transition-state theory on rev-vdW-DF2//r2SCAN+rVV10 run on non-crystalline HfO2 with 6.7 surface OH groups per square nanometer, reaction O-H* + InMe3 → O-InMe2* + CH4 (InMe3 = trimethylindium) at a full inhibitor layer of aniline (bound by aniline + OH* → C6H6N* + H2O; 4.2 per nm²), less one molecule per cell,, 1.19 nm² cell, gas at 10 Pa (remark: not checked against measurements; one patch of a glass that a learned potential made; with estimated vibrations) finished: Arrhenius activation energy of the reaction from the adsorbed state (250 °C) = 0.42 eV, log10 of the rate constant of the reaction from the adsorbed state in s⁻¹ (250 °C) = 5.6, log10 of the reverse rate constant in s⁻¹ (250 °C) = -5.9, Arrhenius activation energy of desorption of the gaseous product (250 °C) = 0.06 eV, log10 of the rate constant of desorption of the gaseous product in s⁻¹ (250 °C) = 12.3, log10 of the reaction probability per collision (250 °C) = -5.8